Simulation summary

Crystal	Symmetry	System	Theory	Remark	Result
MgZnPb4Sn2Se4S4	Pm	-	PET-MAD-S 1.6 (machine-learned potential)	-	atomic volume 27 A^3/atom
KNaSr2Cl6	R3	uniaxially strained by +1.5% along [11-20]	HSE06	-	mean transverse normal strain -0.553 %
MnTiCu	P4/nmm	-	PET-OMat-S (machine-learned potential)	-	lowest ω_opt(Γ) (< 0 if imaginary) 120.3 cm-1
TiNb2Ru4Al	R-3m	-	HSE06	-	calculated E_g 0.0 eV
YCr2Ga2	I4/mmm	-	PBEsol	-	calculated E_g 0.0 eV
VMo2	P2_1/m	-	RPA@r2SCAN	-	energy relative to the I4/mmm phase 11.15 meV/atom
Tl2PbBr4	C2/m	uniaxially strained by -3.6% along [100]	HSE06	doubtful: the cell may not be fully relaxed	atomic volume 37 A^3/atom
SnPb2Se3	P-3m1	-	MACE-MPA-0 (machine-learned potential)	-	atomic volume 29 A^3/atom
AgH4WNS4	I-4	-	mBJ	-	strong-absorption onset (α = 10 μm⁻¹) 2.351 eV; optical reflectivity at a wavelength of 589 nm 22.80 %; refractive index at 589 nm 2.828; imaginary part of the refractive index at 589 nm 0.006; refractive index at 193 nm 1.811; imaginary part of the refractive index at 193 nm 1.136
Lu2O2Cl5	Cmmm	-	PBEsol	-	density ρ 4.293 g/cm3; mean NN distance 2.388 Å; unit-cell edge length a 7.973 Å; lattice constant b 13.25 Å; c-axis lattice parameter 4.095 Å; average distance from the Lu site to its 2 nearest neighbors 2.051 Å
Y2Mn3NiSi4	P-4m2	-	LDA	-	net magnetic moment μ 0.3 μB/atom
niobium(II) sulfide	P-6m2	-	LDA (VWN)	-	density of states within about 0.2 eV of the Fermi energy 0.627 states/eV per atom; average v_F 5.612 10⁵ m/s